At the HSE06@PBE level, the (0001) surface of hexagonal Na3P (space group P63/mmc) (4.4 Å film) (remark: doubtful: the k-mesh, or the interpolation on it, may be too coarse) shows a VBM depth below vacuum of 3.00 eV. According to DFT-PBEsol, a sheet of InSe has a CBM effective mass of 0.17 m_e. At the DFT-PBEsol level, Zn₃CdSn₂O₈ (space group Pm) shows an average bond length from Cd to its 6 closest atoms of 2.400 Å and an average bond length from Zn to its 6 closest atoms of 2.300 Å. According to DFT-r2SCAN, 4H-carborundum has a heat of formation of -0.36 eV per atom. As measured, it has a formation enthalpy of -66.6 kJ/mol (4H).